Calculated properties

| crystal | symmetry | theory | result |
|---|---|---|---|
| SrInBi<sub>2</sub> | No. 123 | r²SCAN+rVV10 | average vacancy-set energy 0.58 eV |
| Nb5C4 | I4/m | r²SCAN | density 7.66 g/cm³; decomposition energy ΔE<sub>d</sub> (compound minus competing phases) 27 meV per atom; cohesive energy 7.62 eV/atom; D(E<sub>F</sub>) 0.36 per eV per atom |